{"compound": "a shorted capacitor of polar (Pca21) ZrO2 (001) between Mo(110) electrodes", "system": "8 cation planes thick, bcc Mo strained to fit the film, abrupt single-domain model, polarization counted from cubic fluorite, with 1 O removed for each outermost cation at its top interface, polarized toward the top interface, at the interface that the polarization points toward", "method": "r2SCAN+rVV10", "remark": "not checked against measurements; the film reconstructed here", "interfacial separation (outermost film cations to first electrode plane) [angstrom]": 2.42, "rumpling of the electrode's first atomic plane [angstrom]": 0.24, "Bader charge summed over the near half of the electrode, per interface area [e/nm²]": -4.84}
{"compound": "TiN/o-HfO₂/TiN stack in short circuit ((001)-oriented Pca2_1 film, N-terminated (111) electrodes)", "system": "8 cation planes thick, rock-salt TiN strained to fit the film, abrupt single-domain model, polarization counted from cubic fluorite, at the interface that the polarization points away from", "method": "r2SCAN+rVV10", "remark": "not checked against measurements; an electrode reconstructed; the film reconstructed here", "interfacial separation (outermost film cations to first electrode plane) [angstrom]": 3.52, "rumpling of the electrode's first atomic plane [angstrom]": 1.76, "Bader charge summed over the near half of the electrode, per interface area [e/nm²]": 2.69, "average Bader charge of the film's outermost O atoms [e]": -1.27, "signed distance from the film's outermost cation plane to its outermost oxygen atom (outward positive) [angstrom]": 1.34}